{"compound": "alpha-Al2O3", "space_group": "R-3c", "system": "Hf-La pair (Hf_Al–La_Al)", "method": "DFT-HSE06", "M_tot (q = +2) [Bohr magnetons]": 1, "M_tot (q = +1) [Bohr magnetons]": 0, "M_tot (q = 0) [Bohr magnetons]": 1, "M_tot (q = -1) [Bohr magnetons]": 2}
{"compound": "baddeleyite-type HfO2", "system": "Ca-N pair (Ca_Hf–N_O)", "method": "DFT-HSE06", "transition level (0/-2) above E_v [eV]": 2.44, "transition level (0/-2) below E_c [eV]": 3.25, "triple acceptor level (-2/-3) above E_v [eV]": 2.50, "triple acceptor level (-2/-3) below E_c [eV]": 3.19}
{"compound": "Li2CN2", "space_group": "I4/mmm", "system": "P on N's site, in the growth that favours it most", "method": "r²SCAN with HSE06 band edges", "midgap formation energy [eV]": 2.21}
{"compound": "Ti2GaC0.5N0.5", "space_group": "P63/mmc", "system": "random mixed crystal", "method": "DFT-r2SCAN", "enthalpy of mixing [meV per atom]": -15.1, "alloy interaction parameter [eV per shared site]": -0.242, "density [g/cc]": 5.59, "excess volume over the linear Vegard interpolation between end members [%]": 0.0}
{"compound": "YScO3", "space_group": "P63cm", "system": "N substitutional on O, growth environment in which the defect forms most readily, lattice site 4b (1/3, 2/3, 0.25)", "method": "r²SCAN with HSE06 band edges", "energy of formation for net charge +3 with the electron chemical potential at the VBM [eV]": -1.13, "energy of formation for net charge +2 with the electron chemical potential at the VBM [eV]": -0.51, "energy of formation for net charge 0 with the electron chemical potential at the VBM [eV]": 1.80, "energy of formation for net charge -1 with the electron chemical potential at the VBM [eV]": 3.85}
{"compound": "Pr3InO (111)", "space_group": "Pm-3m", "system": "top layer half a plane of O, then Pr3In", "method": "DFT-r2SCAN", "mean tensile surface stress (τ_11 + τ_22)/2 [N/m]": 0.6}
{"compound": "LiCrP2S6", "space_group": "C2/c", "method": "DFT-HSE06", "calculated single-layer band gap [eV]": 3.32}
{"compound": "GaAl7N8", "space_group": "Cm", "system": "N vacancy, site 4b at 0.15 0.25 0.17", "method": "DFT-HSE06", "remark": "further charges may be stable", "photoluminescence linewidth at 300 K for recombination of a valence-band hole with the defect in charge state 0 [eV]": 0.63}